First-principles data

Formula, Case, Method, Remark, Thermodynamic charge transition level ε(+1/0) referenced to the Si0.5Ge0.5 valence band maximum [eV], Thermodynamic charge transition level ε(0/-1) referenced to the Si0.5Ge0.5 valence band maximum [eV]
interstitial H near the interface of SiO2 on Si0.5Ge0.5(001) strained to Si, "0.6 Å into the amorphous SiO2 from interface 1, bonded to 1 Si at charge +1, bonded to 1 Si at charge -1", TASK, one site in one model; includes a wider rearrangement of the stack; its rebonding leaves an atom further out short of a bond; the same calculation in HSE06 missed its lab check, 0.09, 0.63